Simulation summary

* tetragonal YRh2PtB (P4/mmm), at the lattice parameters of LaRh2PtB: GGA-PBEsol computed bandgap 0.00 eV